Calculated properties

[r2SCAN molecular dynamics] N4 Si3, primary knock-on silicon atom, β-Si₃N₄ structure, PKA coordinated by 4 N, 182-atom supercell, 0 K, recoil direction [-0.9 -0.1 1 -0.09], 56° from the direction to a bonded neighbor, impact parameter 1.3 Å with the N atom 3.0 Å ahead, single trajectory at a PKA energy of 81 eV: distance of the struck atom from its site (at 37.07 fs) = 5.62 Å, distance of the struck atom from its site (at 55.72 fs) = 6.37 Å
[r2SCAN molecular dynamics] Hf1 O2, primary knock-on oxygen atom, monoclinic baddeleyite structure, axes a < b < c, β = 99°, bonded to 4 Hf, 192-atom cell at 0 K, kicked along [0.99 -1 -0.94], 71° from pointing at a bonded neighbour, on a line that passes 0.1 Å from the O atom 3.6 Å ahead, one trajectory after a recoil of 14.3 eV (remark: may be off, as a trajectory didn't conserve energy well): distance of the struck atom from its site (at 29.58 fs) = 2.62 Å, distance of the struck atom from its site (at 42.85 fs) = 3.02 Å, distance of the struck atom from its site (at 62.94 fs) = 3.12 Å, distance of the struck atom from its site (at 92.5 fs) = 3.06 Å, distance of the struck atom from its site (at 141.25 fs) = 3.27 Å, distance of the struck atom from its site (at 208.75 fs) = 3.37 Å
[r2SCAN molecular dynamics] Al1 N1 (space group P6₃mc, hexagonal), primary knock-on nitrogen atom, wurtzite, PKA bonded to 4 Al, 192-atom supercell at 0 K, recoil direction [0.19 0.81 -1 0.17], 14° from the direction to a bonded neighbor, impact parameter 0.4 Å with the Al atom 1.8 Å ahead, single trajectory at a PKA energy of 61.6 eV: distance of the struck atom from its site (at 26.04 fs) = 2.79 Å, distance of the struck atom from its site (at 38.42 fs) = 3.22 Å, distance of the struck atom from its site (at 58.45 fs) = 3.71 Å, distance of the struck atom from its site (at 88.06 fs) = 3.73 Å, distance of the struck atom from its site (at 130.55 fs) = 3.33 Å, distance of the struck atom from its site (at 195.73 fs) = 4.16 Å
[r2SCAN molecular dynamics] Mg1 O1 (space group Fm3̄m, cubic), primary knock-on magnesium atom, individual trajectory, 184-atom cell, T = 0 K, struck atom bound to 6 O atoms and given 56.3 eV of kinetic energy, directed about 3° from [211] and 37° from the direction of a bonding partner, O atom 3.5 Å forward along the recoil axis at a lateral offset of 1.1 Å: distance of the struck atom from its site (at 33.93 fs) = 3.48 Å, distance of the struck atom from its site (at 51.24 fs) = 3.42 Å, distance of the struck atom from its site (at 76.84 fs) = 3.32 Å, distance of the struck atom from its site (at 116.6 fs) = 3.59 Å, distance of the struck atom from its site (at 171.35 fs) = 3.53 Å, distance of the struck atom from its site (at 257.59 fs) = 3.22 Å